According to r2SCAN, Sc substituting for Al at the Σ5 (210)[001] symmetric tilt grain boundary in L12 Al3Sc (2.68 solute atoms per nm²) has a closest Sc-Al approach of 2.84 Å, a nearest-neighbor Sc-Sc distance (shortest) of 3.07 Å and a change in grain boundary normal expansion with respect to the clean boundary of 0.14 Å.